DFT results

Nb-doped InGaZnO4 (R3m, 25% of Zn sites substituted, 3.1×10²¹ cm⁻³), crystal with Ga and Zn in separate layers, periodic array of neutral dopants, at the undoped r2SCAN lattice, site symmetry 3m
functional: DFT (r2SCAN)
remark: not checked against measurements
average Nb nearest-neighbor distance: 2.089 Å
d_min(Nb–NN): 2.027 Å
longest Nb nearest-neighbor bond length: 2.255 Å
displacement of the Nb atom from its ideal lattice site: 0.10 Å
spin magnetic moment per dopant atom: 2.03 μ_B
average nearest-neighbor distance of the replaced atom in the undoped crystal: 1.987 Å

InGaZnO4 (R3m) with Nb on 6.25% of the Zn sites (7.7×10²⁰ cm⁻³), crystal with Ga and Zn in separate layers, periodic array of neutral dopants, at the undoped r2SCAN lattice, site symmetry 3m
functional: DFT (r2SCAN)
remark: not checked against measurements
average Nb nearest-neighbor distance: 2.051 Å
d_min(Nb–NN): 1.985 Å
longest Nb nearest-neighbor bond length: 2.253 Å
displacement of the Nb atom from its ideal lattice site: 0.09 Å
spin magnetic moment per dopant atom: 1.48 μ_B
average nearest-neighbor distance of the replaced atom in the undoped crystal: 1.987 Å

heavily doped β-Ga2O3 (C2/m) in which Nb occupies 2.5% of the Ga positions (N_Nb = 9.5×10²⁰ cm⁻³), periodic array of neutral dopants, site beside 6 O, at the undoped r2SCAN lattice, site symmetry m
functional: DFT (r2SCAN)
remark: not checked against measurements
average Nb nearest-neighbor distance: 2.070 Å
d_min(Nb–NN): 1.979 Å
longest Nb nearest-neighbor bond length: 2.158 Å
displacement of the Nb atom from its ideal lattice site: 0.05 Å
spin magnetic moment per dopant atom: 1.23 μ_B
average nearest-neighbor distance of the replaced atom in the undoped crystal: 1.998 Å

niobium-doped 2H-WSe2 (P63/mmc) at a doping level of 6.7×10²⁰ atoms/cm³ (4.17% W-site substitution), bulk layered crystal, periodic array of neutral dopants, at the undoped r2SCAN+rVV10 lattice, site symmetry -6m2
functional: r²SCAN+rVV10
remark: not checked against measurements
average Nb nearest-neighbor distance: 2.569 Å
displacement of the Nb atom from its ideal lattice site: 0.00 Å
average nearest-neighbor distance of the replaced atom in the undoped crystal: 2.533 Å